Calculated properties

clean Si0.5Ge0.5(001)-(2×1) with ain-plane = a_Si (ε = −2.0%), reaction SiH4(g) → SiH3* + H* (dissociative adsorption) at the two atoms of one dimer (bare Ge and bare Ge), 2.36 nm² supercell by r2SCAN+rVV10 (remark: one random arrangement of the alloy) -> d(Si-Ge) of the new bond, product 2.37 angstrom, d(H-Ge) of the new bond, product 1.54 angstrom
bare Ge(100) in the p(2×2) buckled-dimer reconstruction, reaction SiH4 → SiH3* + H*, surface cell area 1.28 nm² by r2SCAN+rVV10 -> d(Si–Ge) of the new bond in the product 2.37 angstrom, d(H–Ge) of the new bond in the product 1.54 angstrom